Compound & Case & Theory & Remark & Result \\
\hline
initially clean monoclinic HfO2(-111) with 3.1 × 10¹⁴ O atoms per cm² replaced, each by 2 Cl atoms & 1.31 nm² supercell & HSE06//r2SCAN+rVV10 & - & valence band maximum of the slab relative to vacuum -8.17 eV; E_CBM − E_vac of the slab -3.33 eV \\
NH2/NH-terminated β-Si3N4(0001) (6.0 NH2/nm², 6.0 NH/nm²) & etch step (*N)2(*NH)Si(OCH3) + HF(g) → (*N)2(*NH)SiF + CH3OH(g) (HF replacing OCH3), cell area 1.50 nm² & r2SCAN+rVV10 & - & highest occupied orbital energy ε_HOMO of the slab relative to E_vac (post-step, any volatile product removed) -4.42 eV; vacuum-referenced energy of the slab's lowest unoccupied state after reaction and desorption of any volatile product -0.57 eV; change in supercell dipole along the outward surface normal, from the pre-reaction surface to the post-reaction surface free of gaseous products -0.11 e Å \\
amorphous SiO2 with 4.1 Si-CH3 per nm² & etch step (*O)3Si(CH3) + H2O(g) → (*O)3Si(OH) + CH4(g) (H2O replacing CH3), at the Si that starts bonded to O at 1.61, O at 1.64, O at 1.66 and C at 1.84 Å, whose 1.84 Å bond breaks, 1.45 nm² cell & r2SCAN+rVV10 & one patch of a glass that a learned potential made; one site of one small amorphous model & highest occupied level of the slab relative to the vacuum level before reaction -7.25 eV; lowest unoccupied level of the slab relative to the vacuum level before reaction -1.11 eV; Δμ⊥ per cell (initial surface → TS, outward positive) 0.20 e Å \\
initially bare monoclinic ZrO2(-111), after replacing 6.8 O per nm² by 2 F each & 1.33 nm² cell & r2SCAN+rVV10 & - & valence band maximum of the slab relative to vacuum -9.05 eV; E_CBM − E_vac of the slab -4.93 eV \\
hydrogen-passivated Si(100)-2×1 surface with one hydrogen atom on each dimer atom & etch step (*Si)2(*SiH)SiF + HF(g) + H2O(g) → (*Si)2SiF2 + *SiH2 + H2O(g) (HF breaking the Si-Si dimer bond, with H2O as the proton's relay; biaxially strained by -2%), cell area 1.14 nm² & r2SCAN+rVV10 & its k-points omit Γ, so the gap may be too wide & highest occupied level of the slab relative to the vacuum level before reaction -5.24 eV; lowest unoccupied level of the slab relative to the vacuum level before reaction -3.62 eV; highest occupied orbital energy ε_HOMO of the slab relative to E_vac (post-step, any volatile product removed) -5.26 eV \\
Si0.5Ge0.5(100)-(2×1), one H per dimer atom, with 1.6 H per nm² then replaced by Cl & 1.23 nm² supercell & HSE06//r2SCAN+rVV10 & one random arrangement of the alloy; r2SCAN+rVV10 missed its lab check on level shifts & valence band maximum of the slab relative to vacuum -5.63 eV; E_CBM − E_vac of the slab -3.81 eV \\
diamond (100) surface, initially bare with (2×1) symmetric dimers, with 15.8 × 10¹⁴ F atoms/cm² adsorbed & 1.01 nm² supercell & HSE06//r2SCAN+rVV10 & r2SCAN+rVV10 missed its lab check on level shifts; r2SCAN+rVV10's magnetism here may be an artefact & valence band maximum of the slab relative to vacuum -9.03 eV; E_CBM − E_vac of the slab -4.96 eV \\
unpassivated GaN(10-10) surface & etch step *Ga + *NH2 + HF(g) → *Ga-F + NH3(g) (HF turning NH2 into NH3; once the site has reacted with 2 HF), cell area 0.99 nm² & r2SCAN+rVV10 & - & highest occupied level of the slab relative to the vacuum level before reaction -6.72 eV; lowest unoccupied level of the slab relative to the vacuum level before reaction -4.68 eV; Δμ⊥ per cell (initial surface → TS, outward positive) -0.08 e Å \\
hydrogen-passivated Ge(100)-2×1 surface with one hydrogen atom on each dimer atom & etch step (*Ge)2(*GeH)GeH + H2O(g) → (*Ge)2(*GeH)Ge(OH) + H2(g) (H2O replacing H), cell area 1.28 nm² & r2SCAN+rVV10 & its k-points omit Γ, so the gap may be too wide & highest occupied level of the slab relative to the vacuum level before reaction -4.92 eV; lowest unoccupied level of the slab relative to the vacuum level before reaction -3.54 eV; highest occupied orbital energy ε_HOMO of the slab relative to E_vac (post-step, any volatile product removed) -4.95 eV \\
non-crystalline Al2O3 with 7.2 surface OH groups per square nanometer & full inhibitor layer of acetic acid (bound by AcOH + OH* → C2H3O2* + H2O), 1.11 nm² supercell, coverage of 5.4 molecules/nm² & r2SCAN+rVV10 & one patch of a glass that a learned potential made; the full layer is unfavourable at 200 °C and 100 Pa; the slab has a lower form & highest occupied level of the slab relative to vacuum -5.97 eV; conduction-band edge of the slab with respect to the vacuum level -1.39 eV \\
non-crystalline TiO2 with 4.1 surface OH groups per square nanometer & inhibitor layer of butanethiol (bound by BuSH + OH* → C4H9S* + H2O), 1.46 nm² supercell, coverage of 0.7 molecules/nm² & r2SCAN+rVV10 & one patch of a glass that a learned potential made & highest occupied level of the slab relative to vacuum -6.27 eV; conduction-band edge of the slab with respect to the vacuum level -4.69 eV \\
amorphous MoO3 slab with a surface OH density of 4.1 per nm², modeling the native oxide on molybdenum & inhibitor layer of aniline (bound by aniline + OH* → C6H6N* + H2O), 1.46 nm² supercell, coverage of 0.7 molecules/nm² & r2SCAN+rVV10 & one patch of a glass that a learned potential made; this layer may not form & highest occupied level of the slab relative to vacuum -6.13 eV; conduction-band edge of the slab with respect to the vacuum level -5.31 eV \\
unpassivated a-InGaZnO4 surface & reaction NH3 → NH2* + H* (dissociative adsorption), cell area 1.16 nm² & r2SCAN+rVV10 & one patch of a glass that a learned potential made & highest occupied level of the slab relative to the vacuum level before the reaction -7.25 eV; slab LUMO energy relative to vacuum before the reaction step -5.33 eV; Δμ⊥ per cell (TS minus unreacted surface, positive toward vacuum) 0.47 e Å \\
clean AlN(11-20) surface & neutral Y atom on Al's site, cell area 1.07 nm² & r2SCAN+rVV10 & its k-points omit Γ, so the gap may be too wide & highest occupied level of the slab (with Y in the top atomic layer, relative to vacuum) -5.23 eV; lowest unoccupied level of the slab (with Y in the top atomic layer, relative to vacuum) -1.70 eV; highest occupied level of the slab (with Y in the second atomic layer, relative to vacuum) -5.93 eV; lowest unoccupied level of the slab (with Y in the second atomic layer, relative to vacuum) -2.26 eV \\
AlN(10-10) surface with one NH2 bonded to each topmost Al atom and one H to each topmost N atom & reaction N-AlMe2* + H → N-AlMe(CH2)* + H2 (hydrogen abstraction by a radical; following N-H* + AlMe3 → N-AlMe2* + CH4; the grafted Al is bonded to one N and one NH2 of the surface), cell area 0.93 nm² & r2SCAN+rVV10 & - & position of the slab's highest filled level on the vacuum scale following the reaction and release of any volatile product -5.35 eV; vacuum-referenced LUMO level of the slab after the step and desorption of any gaseous product -2.52 eV; Δμ⊥ per cell after the step vs. the surface before it (positive outward, any gas product removed) 0.01 e Å \\